the reaction Ir(MeCp)(cod)* → Ir(cyclo[CCH2CH2CHCHCH2CH2CH])(MeCp)* + H* on Ir(111) precovered with 0.6 (MeCp) per nm² (1.61 nm² cell, cod: 1,5-cyclooctadiene) was studied in harmonic transition-state theory on RPBE//rev-vdW-DF2 (remark: any barrier to entering the layer is left out; may be too fast, as any rise to the separated fragments isn't counted), where its log10 of the unblocked reaction probability per gas-surface encounter at 300 °C (no blocking by the layer) equals -26.4.